First-principles data

## interstitial H near the SiO₂/4H-SiC interfaces on both polar faces (model 3), a-SiO₂ on 4H-SiC(0001), Si face, interface 1, 5.0 Å into the SiO₂, neighbours 1 O at q = +1, 1 Si at q = -1
HISS results
remark: one site in one model; a metastable level in HSE06; the same calculation in HSE06 missed its lab check
+1/0 trap level above the valence band edge of 4H-SiC: 2.93 eV
0/-1 trap level above the valence band edge of 4H-SiC: 1.90 eV